Simulation summary

| Formula | Symmetry | System | Functional | Remark | Result |
|---|---|---|---|---|---|
| free-standing (001) slab of antipolar orthorhombic (Pbca) Hf0.5Zr0.5O2 with 6 cation layers | - | bare slab biaxially strained by -3%, Hf and Zr on alternating cation planes, indices based on a 10.0 × 5.2 × 5.1 Å unit cell | r2SCAN+rVV10 | not checked against measurements | cation interlayer distance d_1,2, counted from the surface and averaged over the two sides of the slab 2.562 Å; cation interlayer distance d_2,3, counted from the surface and averaged over the two sides of the slab 2.592 Å; cation interlayer distance d_3,4, counted from the surface and averaged over the two sides of the slab 2.587 Å |
| polar orthorhombic (Pca21) Hf0.5Zr0.5O2 with Si on 6.25% of the cation sites | - | clamped to the polar phase's (001) plane at -1% biaxial strain, in its own lowest orientation, one quasi-random Hf15Zr15Si2O64 cell | DFT-PBEsol | not checked against measurements | shortest axis of the pseudocubic unit cell 4.968 Å; intermediate axis length of the pseudocubic unit cell 5.038 Å; longest cell edge in the pseudocubic setting 5.230 Å |
| gaseous ReF5 | - | name: rhenium pentafluoride | ωB97M-V//ωB97X-D3(BJ) | - | multiplicity of the most stable spin state 3 |
| orthorhombic Pca2_1 HfO2 with Gd and Ce on 12.5% and 6.25% of the cation sites and compensating V_O on 3.12% of the O sites | - | 0 GPa, one Hf26Gd4Ce2O62 quasirandom supercell, spatially uniform +P to −P switching, tetragonal pathway | HSE06 on r2SCAN+rVV10 geometries | not checked against measurements; the polar phase is strongly distorted; the tetragonal structure is distorted; the reversed state isn't stable | energy barrier to attain the tetragonal phase 13.8 meV per formula unit |
| reduced-density amorphous InGaZnO4 (ρ = 4.75 g cm⁻³) | - | O atom (bonded to 1 In and 2 Ga; to 1 In, 2 Ga and 1 Zn without the defect; 3.22 Å from the defect) at interstitial H (charge -1; as a hydroxyl; nearest metals In at 2.5 Å, Zn at 2.5 Å, In at 2.8 Å, Ga at 2.9 Å and In at 3.0 Å) | DFT-r2SCAN | not checked against measurements; a learned potential made the glass; metals trap two of the electrons, and in HSE06 such forms are almost never as stable as charge +1; without the cell's charged background, about 0.2 eV higher per unit of positive charge; with the core hole its sign may differ | initial-state chemical shift of the O 1s binding energy from its mean in the defect-free film -0.15 eV; O 1s binding energy shift in the initial-state approximation, relative to the same atom without the defect -0.09 eV |
| amorphous Al2O3 with 7.2 OH per nm² | - | reaction O-H* + GaCl3 → O-GaCl2* + HCl, 1.11 nm² cell | HSE06-D3(BJ)//r2SCAN+rVV10 | r2SCAN+rVV10 missed its lab check on barriers; one patch of a glass that a learned potential made; other bonds change too; the saddle covers only part of the step; the slab has a lower form | transition-state energy relative to the separated reactants -0.99 eV |
| S_Sc substitutional defect at the Σ3 (112)[1-10] symmetric tilt GB in Al3Sc (L1_2) | - | one solute per 1.64 nm² of boundary area | DFT-r2SCAN | not checked against measurements | E_seg at the most stable segregation site, relative to a substitutional site in bulk Al3Sc (negative if bound) -1.98 eV |
| gallium(III) arsenide | F-43m, No. 216 | under [210] uniaxial tensile stress | DFT-r2SCAN | - | strain energy at 30% tensile strain 409.6 meV atom⁻¹ |